Simulation summary

- molybdenum diselenide, free-standing 2D crystal, +0.75% biaxial strain in its plane: DFT-PBEsol electron affinity 3.89 eV
- InSbTe3, free-standing 2D crystal, on the lattice of BiSbTe3: DFT-PBE (remark: doubtful) electron affinity 4.62 eV
- MgP2TiS6, free-standing 2D crystal: DFT (r2SCAN) (remark: not the ground state) electron affinity 4.16 eV
- molybdenum disulphide, free-standing 2D crystal, +2% biaxial strain in its plane: LAK electron affinity 4.86 eV
- LaLuGeI2, sheet, +2.4% biaxial strain in its plane: DFT-PBE (remark: doubtful) electron affinity 4.17 eV
- HfSeTe, sheet: DFT (LDA) (remark: doubtful) electron affinity 5.41 eV
- SnBi2Te4, free-standing 2D crystal: DFT (r2SCAN) electron affinity 4.28 eV
- SbVC2, free-standing 2D crystal, +1.2% biaxial strain in its plane: DFT (r2SCAN) (remark: doubtful) electron affinity 5.34 eV
- ordered AlSe0.5S0.5, free-standing 2D crystal, +1.5% biaxial strain in its plane: r2SCAN+D4 electron affinity 3.90 eV
- CdBiO2Cl, sheet: DFT-PBE electron affinity 3.61 eV
- Sb2SeTe2, free-standing 2D crystal, +1% biaxial strain in its plane: HSE06@PBE electron affinity 4.39 eV
- GST124, free-standing 2D crystal, +1.5% biaxial strain in its plane: MS2 (remark: doubtful) electron affinity 4.96 eV